PET-OMat-S (machine-learned potential) predicts that Sr4TeSeH4 [P2/m] has a V/N of 21.8 A^3/atom. HSE06 gives Ir substituting for Co (Ir(Co)) (site 1 of 2) in orthorhombic Co₂NiCuAl₄ [Pmm2] (1 in every 8 substituted) a ΔE_sub of -1.59 eV. HSE06 predicts that a (112̄0)-oriented surface of hexagonal IrB₃ [P6₃/mmc] (slab thickness = 5.8 Å) has a calculated electronic band gap of 0.00 eV. r²SCAN+SOC predicts that a (112̄0)-oriented surface of rhombohedral Ba₂Pt [R3̄m] (slab thickness = 11.3 Å) has a calculated electronic band gap of 0.00 eV. TM gives Hf substituting for Zr (Hf(Zr)) (6-fold site) in tetragonal Zr₃Ge₂ [P4/mbm] (8.33% Hf-doped) a DOS within ~0.4 eV of EF of 0.720 states/eV per atom. r²SCAN+D3(BJ)-ATM predicts that a neutral Sr vacancy (site 2 of 2) in Sr4RuGaO8 [Cmmm] (28-atom cell) (remark: not the ground state) has a cell spin magnetic moment of 4 μB and a largest single-site spin moment (m_max) of 1.323 μB. PBEsol+DMFT predicts that hexagonal Ni₆CoPt [P6̄m2] has a maximum long-time d-shell magnetic moment in the paramagnetic phase of 1.552 μB, a maximum instantaneous local moment of a d shell of 1.866 μB and a QP mass enhancement of 2.667. HSE06 gives Zr substituting for In in Zn2InPN4 [Pmn21] (1 in 4) (remark: doubtful: the moment doesn't fit the electron count, so bands are partly filled on this k-mesh) a calculated largest Eg near the Fermi energy of 2.854 eV, a calculated gap between the highest occupied and lowest unoccupied levels of 0.000 eV, a cell spin magnetic moment of 0.750 μB and a largest single-site spin moment (m_max) of 0.488 μB. PBEsol gives trigonal Mg₃MnN₃ [P3̄] a largest single-site spin moment (m_max) of 1.489 μB. mBEEF gives triclinic Pt₂I₃Br₂Cl [P1] a calculated electronic band gap of 0.58 eV. LDA predicts that a (0001)-oriented surface of hexagonal TiZn₃ [P6₃/mmc] (slab thickness = 8.5 Å) (remark: doubtful: it includes the strain energy of another functional's geometry) has a surface energy of 1.75 J m-2. LDA predicts that orthorhombic MgHg₂S₃ [Imm2] has a formation energy from the elements of -0.65 eV atom⁻¹. PBEsol predicts that W substituting for Sb (site 2 of 2) in hexagonal GeSb4Te7 [P-3m1] (1 in 16) has a cell spin magnetic moment of 3 μB and a largest single-site spin moment (m_max) of 2.360 μB. PBEsol predicts that monoclinic Cs₂Rh₂SeS₃ [Cm] (remark: doubtful) has a CBM effective mass of 0.34 m_e. PET-OMAD-S+D3(BJ) (machine-learned potential) gives Al4PAsSb2 [P3m1] a V/N of 24.4 A^3/atom. HSE06 predicts that monoclinic GdTaO₄ (gadolinium orthotantalate) [P2/c] has a calculated largest Eg near the Fermi energy of 5.641 eV, a calculated gap between the highest occupied and lowest unoccupied levels of 5.641 eV and a largest single-site spin moment (m_max) of 6.936 μB. r²SCAN+D3(BJ) gives triclinic CuZn₂P₂O₈ [P1̄] a largest single-site spin moment (m_max) of 0.704 μB. PET-OMAD-S (machine-learned potential) gives a neutral Al-site vacancy (V(Al)) in trigonal La₃AuAl₃Si₂ [P31m] (27-atom simulation cell, with respect to the elemental phases) an E_form of 0.40 eV. PET-MAD-S 1.6 (machine-learned potential) gives Pb substituting for In (Pb(In)) in tetragonal Y₃Ru₂In [P4/mmm] (1 in every 4 substituted) a ΔE_sub of 0.16 eV. mBEEF gives a (112̄0)-oriented surface of rhombohedral Ge₂Te₃ [R3̄m] (slab thickness = 6.1 Å) a DOS within ~0.2 eV of EF of 0.399 states/eV per atom. LDA predicts that orthorhombic Mn₄PdNi₅ [Pmmm] has a DOS within ~0.4 eV of EF of 1.130 states/eV per atom, a spin polarization near the Fermi level of 4.90 % and a largest single-site spin moment (m_max) of 3.312 μB. HSE06 gives a (101̄1)-oriented surface of rhombohedral Sc₄S [R3̄m] (slab thickness = 5.8 Å) (remark: doubtful: the cells may differ in a second way, such as a distortion that only some of them made, so their differences needn't come from the stated change) a DOS within ~0.2 eV of EF of 0.927 states/eV per atom. PBEsol predicts that Cu substituting for Rh (Cu(Rh)) (14-fold site) in tetragonal Ti₂FeRh₅B₂ [P4/mbm] (1 in every 20 substituted) has a ΔE_sub of 1.17 eV. r2SCAN gives orthorhombic LiB₆C [Amm2] a GH of 194.3 GPa, a Young's modulus E in the Hill approximation of 442.4 GPa, a Poisson's ratio (Voigt–Reuss–Hill average) of 0.139, a polycrystalline longitudinal sound velocity of 14.07 km s⁻¹, a vt (polycrystal) of 9.111 km s⁻¹ and a θD from elastic constants of 1525 K. MS-B86bl predicts that a neutral Ba vacancy (site 2 of 2) in Ba3ZrTi2O9 [Amm2] (30-atom cell) has a cell spin magnetic moment of 1.996 μB and a largest single-site spin moment (m_max) of 0.391 μB. r2SCAN predicts that Pb substituting for In (Pb(In)) in rhombohedral Au₅In [R32] (1 in every 4 substituted) has a unit cell dimension a of 5.088 Å, a c lattice constant of 14.80 Å, a mean distance between the dopant and its 12 nearest neighbours of 3.030 Å and a change in average atomic volume of 1.490 %. N12 gives a neutral As-on-Se antisite (As(Se)) (site 1 of 2) in orthorhombic Sc₅AsSe₄ [Immm] (30-atom simulation cell, with respect to the elemental phases) (remark: doubtful: it includes the strain energy of another functional's geometry) an E_form of 0.23 eV. r²SCAN+SOC gives a neutral N-site vacancy (v(N)) (site 3 of 4) in trigonal Nb₃VN₄ [P3m1] (32-atom simulation cell, with respect to the elemental phases) an E_form of 2.62 eV. r2SCAN predicts that a (111)-oriented surface of cubic Rh₃Sn [Pm3̄m] (slab thickness = 9.0 Å) has a DOS within ~0.2 eV of EF of 0.961 states/eV per atom. PET-MAD-S 1.6 (machine-learned potential) predicts that a (110)-oriented surface of tetragonal Sc₄ZrPd₅ [P4/mmm] (slab thickness = 9.1 Å) has a surface energy of 1.32 J m-2. v2-sregTM predicts that orthorhombic MgLa₂ [Cmcm] has a calculated electronic band gap of 0.00 eV. PBEsol predicts that tetragonal Al₂GeS [I4̄2d] has a V/N of 21.9 A^3/atom.